compound & space group & case & functional & remark & surface energy [J/m²] \\
\hline
AlMnSbO$_{5}$ & No. 55 & (101) facet & r2SCAN+U & - & 0.7 \\
Ti7Ni6 & R-3m & (20-25) surface & r²SCAN & - & 2.3 \\
Ga$_{4}$CdSb$_{4}$Se & No. 160 & (11$\bar{2}$3) facet & r²SCAN & - & 0.6 \\
TiW7 & R-3m & (11-20) surface & r2SCAN+rVV10 & - & 3.7 \\
AlInTe$_{3}$ & No. 9 & (021) facet & r²SCAN & - & 0.4 \\
Nb3Te2 & I4/mmm & (001) surface & r2SCAN+D4 & - & 0.2 \\
TaCrBa$_{2}$O$_{6}$ & No. 194 & (11$\bar{2}$2) facet & r2SCAN+U & - & 1.4 \\
NiCo$_{3}$ & No. 194 & (30$\bar{3}$1) facet & r²SCAN & - & 2.6 \\
K3Cd2SbO6 & C2/m & (110) surface & r²SCAN & - & 0.7 \\
Ga$_{2}$GeTe & No. 122 & (102) facet & PBEsol & - & 0.6 \\
Al$_{2}$SrAs$_{2}$O$_{7}$ & No. 167 & (0001) facet, another termination & r²SCAN & may be polar & 2.0 \\
Hf$_{3}$SiO$_{8}$ & No. 121 & (100) facet & r²SCAN & - & 1.5 \\
Ni5Rh4 & I4/mmm & (301) surface & LDA & - & 2.5 \\
AgFeCl5 & C2/c & (10-2) surface & r2SCAN+rVV10 & - & 0.2 \\
NiLa$_{2}$N & No. 63 & (010) facet, spin polarization neglected & r²SCAN & - & 0.6 \\
YGe$_{3}$ & No. 63 & (010) facet & PBEsol & - & 1.1 \\
ordered CdSn$_{0.5}$Ge$_{0.5}$P$_{2}$ & No. 82 & (121) facet & r²SCAN & - & 0.8 \\
NiV$_{3}$ & No. 223 & (210) facet & r²SCAN & - & 2.8 \\
cubic strontium stannate & No. 221 & (211) facet & r²SCAN & - & 1.5 \\
α-manganese arsenide & - & (10$\bar{1}$1) facet & r²SCAN & - & 0.9 \\
chalcopyrite lithium gallium telluride & - & (110) facet & r2SCAN+rVV10 & - & 0.4 \\
TiNiPr$_{2}$O$_{6}$ & No. 14 & (11$\bar{3}$) facet & r2SCAN+U & - & 1.3 \\
Nb$_{4}$SiC$_{3}$ & No. 194 & (10$\bar{1}$1) facet & r2SCAN+rVV10 & - & 2.4 \\
Co2ZrAl & Fm-3m & (110) surface & r²SCAN & - & 2.2 \\